DFT results

compound  space group  theory  result
YHBrCl  R3m  r2SCAN+rVV10 shifted to the HSE06 gap  no(589 nm) 2.10; index of refraction along c at a wavelength of 589 nm 2.00
Li2PuSbS4  P2/m  r2SCAN  density-of-states mass of conduction electrons 20 m0; CB effective density of states at 300 K 2.2e+21 cm^-3; ΔE to next CB (same spin) 0.10 eV; effective mass of holes 1.2 m0; m*_DOS,h 1.1 m0; effective density of states in the valence band at 300 K 2.9e+19 cm^-3